{"compound": "a-HfO2 with an OH site density of 6.7 sites/nm²", "system": "reaction O-H* + HfCp(NMe2)3 → O-Hf(C5H5)(NMe2)2* + HNMe2 (HfCp(NMe2)3 = (cyclopentadienyl)tris(dimethylamido)hafnium) at a full inhibitor layer of acetylacetone (enol) (bound by Hacac + OH* → C5H7O2* + H2O; 3.3 per nm²), less one molecule per cell,, 1.19 nm² supercell", "method": "r2SCAN+rVV10", "remark": "not checked against measurements; a surface atom is drawn up, over an unknown barrier; one patch of a glass that a learned potential made", "reaction energy (from the separated reactants to the adsorbed products) [eV]": 0.12, "reaction energy (from the separated reactants to the separated products) [eV]": -0.24}
{"compound": "Y- and F-doped o-HfO2 (Pca2₁), Y on 6.25% of cation sites and F on 3.12% of anion sites", "system": "mechanically free, single Hf30Y2O62F2 SQS, monodomain, long axis as 1, polarization as 3, sign of P taken from the fluorite reference", "method": "HSE06", "remark": "not checked against measurements", "elastic constant C44 [GPa]": 96, "elastic constant C55 [GPa]": 86, "elastic constant C66 [GPa]": 127}